First-principles data

According to HSE, N_O with added F near the a-Al2O3/a-InGaZnO4 interface (6.5 Å into the a-InGaZnO4 from interface 1) (remark: one site in one model; includes a wider rearrangement of the stack; an unsure charge correction; its depth differs with its charge; not checked against measurements) has a binding energy (positive if bound) relative to interstitial F 6.3 Å into the amorphous InGaZnO4 (Fermi level at the VBM of amorphous InGaZnO4) of 1.74 eV and a binding energy (positive if bound) relative to interstitial F 6.3 Å into the amorphous InGaZnO4 (Fermi level at mid-gap of amorphous InGaZnO4) of 1.74 eV.

According to rev-vdW-DF2, the band of the rock of CH3 bonded to Si (the highest in wavenumber of 3 such; 2 modes per cell) at the reacting site after the step O-H* + SiMe3(NC4H8) → O-SiMe2(NC4H8)* + CH4 on amorphous SiO2 with 4.1 OH per nm² (1.5 nm² cell) (remark: not checked against measurements; one small patch, and a learned potential made the glass; the product may have lower forms) has an infrared intensity (per cell, field normal to the surface) of 24 km/mol.

At the DD-RSH-CAM level, a Pd_i center in Aurivillius-phase strontium bismuth tantalum oxide (#36) (remark: a lower state may be missing; this method missed its lab check on levels) shows a zero phonon line (hole capture at charge +1) of 2.64 eV, a relaxation energy (hole capture at charge +1) of 1.65 eV, a mean phonon energy (hole capture at charge +1) of 49 meV, a lower bound on the Huang Rhys factor (hole capture at charge +1) of 34.0, a classical barrier to nonradiative capture (hole capture at charge +1) of 0.15 eV and an emission peak if radiative (hole capture at charge +1) of 0.99 eV.

At the rev-vdW-DF2//r2SCAN+rVV10 level, the removal of one surface atom as H2O(g) on SrO-ended tetragonal SrTiO3(001) after HCl adsorption at 2.5 per nm² on the bare surface (surface area of 1.21 nm² per cell) (remark: not checked against measurements; an upper bound) shows a removal energy (at the easiest site found, with any ligands taken from the surface) of 1.20 eV.